Calculated properties

Compound  Symmetry  Theory  Field gradient Vzz (Au) [×10²¹ V/m²]  Field gradient's asymmetry (Au)  Quadrupole coupling size (Au) [MHz]  Highest NQR line (Au) [MHz]
Ti3Rh4Au  P4/mmm  DFT (r2SCAN)  -2.78  0.00  36.7  18.4